Simulation summary

Within HSE, interstitial F near the interface of amorphous Al2O3 on amorphous InGaZnO4 (6.3 Å into the amorphous InGaZnO4 from interface 2, bonded to 2 In at charge +1, bonded to 2 In + 1 Zn at charge -1) (remark: one site in one model; includes a wider rearrangement of the stack; involves a charge at which the stack's own anions bond to each other; the defect moves or rebonds away from this site; not converged with the cell's size; its depth differs with its charge; this method missed its lab check; includes rebonding) is found to have a mass-weighted distortion ΔQ (+1/-1) of 27.2 amu^½ Å.
Ga on Zn's site next to interstitial O in InGaZnO4 (space group P2/m) (with its cations ordered, net spin 1 μB at charge 0 and 0 μB at charge -1) was studied in HSE (remark: one charge is never the lowest (negative U)), where its total mass-weighted distortion ΔQ (0/-1) equals 4.26 amu^½ Å and its maximum displacement of any atom between the q = 0 and q = -1 geometries equals 0.34 Å.
Within r²SCAN, an oxygen divacancy (VO–VO) in alpha-Al2O3 (total spin moment of 1 μB in the -1 charge state and 0 μB in the -2 charge state) is found to have a total mass-weighted distortion ΔQ (-1/-2) of 2.12 amu^½ Å and a maximum displacement of any atom between the q = -1 and q = -2 geometries of 0.25 Å.
C on O's site next to a vacancy of O in monoclinic HfO2 (space group P21/c) (on the O site with 4 Hf neighbours at a mean 2.20 Å and the O site with 3 Hf neighbours at a mean 2.08 Å, net spin 1 μB at charge +3 and 0 μB at charge +2, in a metastable form at charge +3) was studied in HISS (remark: it has rearranged away from the named sites; one charge is never the lowest (negative U)), where its total mass-weighted distortion ΔQ (+3/+2) equals 3.38 amu^½ Å and its maximum displacement of any atom between the q = +3 and q = +2 geometries equals 0.16 Å.
an O vacancy near the interface of HfO2/SiO2 on Si(001) (model 2) (2.4 Å on the a-SiO2 side of interface 3, the second one between SiO2 and HfO2, site bonded to 2 Si atoms) was studied in HSE (remark: one site in one model; one charge is only metastable; this method missed its lab check; includes rebonding), where its mass-weighted distortion ΔQ (+2/0) equals 19.0 amu^½ Å.
a missing oxygen atom near the interface of o-HfO2(100) on a-SiO2 (within a-SiO2, 4.6 Å beyond interface 2, first shell of 2 Si) was studied in HSE (remark: one site in one model; not converged with the cell's size; this method missed its lab check; includes rebonding), where its mass-weighted distortion ΔQ (+2/0) equals 17.7 amu^½ Å.
Within r²SCAN, the silicon–vacancy complex (SiC–VC) in 4H-SiC (space group No. 186) (on two quasi-cubic C lattice sites, total spin moment 1 μB in the -1 charge state and 0 μB in the -2 charge state) (remark: the same atoms are lower as another defect; it has rearranged away from the named sites) is found to have a total mass-weighted distortion ΔQ (-1/-2) of 6.63 amu^½ Å and a maximum displacement of any atom between the q = -1 and q = -2 geometries of 1.12 Å.
Within DD-r²SCAN, a titanium substitutional on silicon (TiSi) in sinoite (Si2N2O) (total spin moment of 0 μB in the 0 charge state and 1 μB in the -1 charge state) is found to have a total mass-weighted distortion ΔQ (0/-1) of 1.70 amu^½ Å and a maximum displacement of any atom between the q = 0 and q = -1 geometries of 0.22 Å.